DFT results

According to DFT-LDA, a neutral N interstitial (N$_{i}$) in orthorhombic YSc$_{3}$In$_{2}$N$_{6}$ in Pmm2, No. 25 (24-atom cell, from the pure elements) (remark: doubtful: it includes the strain energy of another functional's geometry) has a defect formation enthalpy ΔH$_{f}$ of 1.10 eV. At the SevenNet-l3i5 (machine-learned potential) level, Mo incorporated on the Fe sublattice (Mo$_{Fe}$) (14-fold site) in tetragonal Fe$_{6}$Al$_{2}$C in P4/mmm, No. 123 (1 in 24) shows a substitution energy E$_{sub}$ of 1.07 eV. At the TPSS level, tetragonal NbN(1 1 0) surface in I4$_{1}$md, No. 109 (5.1 Å film) shows a CBM depth below vacuum of 2.67 eV. According to DFT (PBEsol), tetragonal Zn$_{5}$SSe$_{4}$(1 0 0) surface in I$\bar{4}$m2, No. 119 (5.9 Å film) has a CBM depth below vacuum of 3.74 eV. According to DFT (r2SCAN), Heusler MnNi$_{2}$Sb(1 1 0) surface in Fm$\bar{3}$m, No. 225 (8.4 Å film) has a DOS within ~0.2 eV of E$_{F}$ of 0.564 states/eV per atom, a spin polarization around the Fermi energy of -21.51 % and a largest atomic spin magnetic moment of 4.133 μ_B. According to PET-MAD-S 1.6 (machine-learned potential), monoclinic SiO$_{2}$(0 1 0) surface in Cc, No. 9 (13.1 Å film) has a surface energy of 1.95 J/m2. Experiment gives SiO2 (amorphous, fused silica) a mean surface energy of 0.3 J/m² (approximate, solid-vapour). At the DFT (PBEsol) level, orthorhombic W$_{2}$Co$_{2}$CSe(1 0 0) surface in Pmn2$_{1}$, No. 31 (3.8 Å film) shows a ⟨d$_{NN}$⟩ of 2.043 Å, an extent of the slab's atomic coordinates along the surface normal of 3.898 Å and a shortest interatomic distance d$_{min}$ of 1.886 Å. According to rev-vdW-DF2, monoclinic HfTi$_{3}$Si$_{4}$ in Pm, No. 6 has a DOS within ~0.4 eV of E$_{F}$ of 0.376 states/eV per atom. At the DFT (r2SCAN) level, Cl incorporated on the Se sublattice (Cl$_{Se}$) in zinc-blende CdSe (1 in 16) shows a substitution energy E$_{sub}$ of 0.45 eV. At the r2SCAN+D3(BJ)-ATM level, orthorhombic HfSiO$_{4}$(0 1 0) surface in Cmmm, No. 65 (13.0 Å film) shows an ionization potential of 7.49 eV. At the r2SCAN+D3(BJ)-ATM level, Mg substituting for Al in YAlO3 in R32 (1 in 8) shows a total spin magnetic moment of the cell of 1 μ_B and a largest atomic spin magnetic moment of 0.097 μ_B. At the DFT (PBE) level, orthorhombic In$_{2}$GaP$_{2}$As in Imm2, No. 44 shows a computed bandgap of 0.17 eV. According to DFT (PBE), rhombohedral Ti$_{4}$C$_{3}$N(11$\bar{2}$0) surface in R$\bar{3}$m, No. 166 (4.5 Å film) has a WF of 3.74 eV. At the DFT-LDA level, neutral B in an interstitial position (B$_{i}$) in trigonal ZrTi$_{2}$N$_{3}$ in P$\bar{3}$m1, No. 164 (24-atom cell, from the pure elements) (remark: doubtful: it includes the strain energy of another functional's geometry) shows a defect formation enthalpy ΔH$_{f}$ of 4.13 eV. At the SCAN level, monoclinic ZnCdBi$_{4}$O$_{12}$ in Pm, No. 6 (remark: doubtful: the gap is so narrow that the bands may be inverted) shows a directionally averaged hole effective mass (harmonic mean) of 8.410 mₑ. According to DFT (r2SCAN), vanadium incorporated on the Ti sublattice in rhombohedral SrTiO$_{3}$ in R3m, No. 160 (25% V) has a largest atomic spin magnetic moment of 0.791 μ_B.